DFT results

Compound, Space group, Functional, Calculated energy gap [eV]
ordered Zn0.8Hg0.2Se0.2Te0.8, I-4, GGA-PBEsol, 0.75